Compound & Theory & Remark & Result \\
\hline
Pm-3m TmIn3(111) on R3m MoS2(0001) & r²SCAN+rVV10 with HSE06 band edges & this method failed a lab check: a barrier's change between two metals on one substrate; 4f levels left out & Schottky barrier height for electrons 0.37 eV; Schottky barrier height for holes 1.04 eV \\
CuAu(101)–Li$_2$O(111) interface & r²SCAN+rVV10 & this method failed a lab check: a work of adhesion's change between two substrates & reversible work per unit area to separate the interface into two free surfaces 0.66 J m⁻²; work of adhesion (lesser of the work of separation and twice the metal surface energy) 0.66 J m⁻²; equilibrium contact angle 122 deg \\
CuZn(110) on Hf-ended SrHfO3(010) (orthorhombic perovskite structure) & r²SCAN+rVV10 & this method failed a lab check: a work of adhesion's change between two substrates & reversible work per unit area to separate the interface into two free surfaces 1.00 J m⁻²; work of adhesion (lesser of the work of separation and twice the metal surface energy) 1.00 J m⁻²; equilibrium contact angle 112 deg \\
Fm-3m GeTe(100)/P6$_3$/mmc CaIn$_2$P$_2$(10-10) & r²SCAN+rVV10 & - & work per unit area to separate the interface into two free surfaces 0.46 J m⁻²; minimum interfacial distance 2.95 Å; interface dipole potential step ΔV 0.42 eV \\
Pmmn Ag$_3$Sn(100)/P4$_2$/nmc HfO$_2$(101) & r²SCAN+rVV10 & - & minimum interfacial distance 2.41 Å; interface dipole potential step ΔV 0.07 eV \\
NbIr3 on 6H-SiC(000-1) & r²SCAN & - & interfacial energy per unit area (γ$_{int}$) 1.40 J m⁻² \\
Fm-3m PbF2 (111) deposited on R-3m RbLaS2 (0001) & r²SCAN+rVV10 & - & work per unit area to separate the interface into two free surfaces 0.29 J m⁻²; minimum interfacial distance 3.03 Å; interface dipole potential step ΔV 0.89 eV \\
Immm Ti$_3$B$_4$(001)/P4$_2$/mnm ZnF$_2$(110) & r²SCAN+rVV10 & - & minimum interfacial distance 2.01 Å; interface dipole potential step ΔV -1.98 eV \\